DFT results

* scission of surface-bound Si(CH3)3(OH) into surface-bound Si(CH3)2(OH) and CH3 on Ru(0001): harmonic transition-state theory on r²SCAN+rVV10//rev-vdW-DF2 (remark: the same calculation in rev-vdW-DF2 missed its lab check on barriers) log10 of the forward rate constant in s⁻¹ (200 °C) 3.8, log10 of the forward rate constant in s⁻¹ (300 °C) 5.1, log10 of the forward rate constant in s⁻¹ (400 °C) 6.0, log10 of the backward rate constant in s⁻¹ (300 °C, per site at unit coverages) -2.8, log10 of the reaction probability per collision from the gas (300 °C) -2.1
* H/diamond(111) (one H on each outermost C), band of the symmetric C-H stretch of CH3 bonded to Si (3 modes per cell) at the reacting site after the step C-H* + SiMe3(NMe2) → C-SiMe3* + HNMe2, slab model with a cell area of 0.9 nm²: GGA-PBEsol (remark: not checked against measurements; the product may have lower forms; rough, from few k-points) infrared intensity (per cell, summed over both in-plane directions) 6.7 km/mol
* silicon, rhodium on a lattice site (Rh_Si), charge 0, spin 1/2, about C3v symmetry, nucleus: Si with 4 Si at 2.35 to 2.36 Å, 6.06 Å from the atom with the most spin, mean of 3 alike: HSE06 (remark: sensitive to the k-mesh; the isotropic part lacks core polarization) isotropic ²⁹Si hyperfine coupling a -34.1 MHz, axial ²⁹Si hyperfine coupling b (A∥ = a + 2b) -5.01 MHz
* hexagonal ZnO (P63mc) in which Sb substitutes for 1.39% of the Zn (dopant concentration 5.9×10²⁰ cm⁻³), ordered doping, neutral 3m-symmetry centers, lattice parameters constrained to undoped r2SCAN values, excluding spin-orbit coupling: TASK on r²SCAN geometries (remark: the same calculation in HSE06 missed its lab check; another form is close in energy, and other methods may prefer it) calculated change in the band gap on doping (between the host-like band edges) 0.208 eV